Simulation summary

Formula; Symmetry; System; Method; Formation enthalpy [eV]
monoclinic ScLuSi2O7; C2; neutral Lu self-interstitial (Lu_i), 33-atom supercell, referenced to the pure elements; PBE; 3.81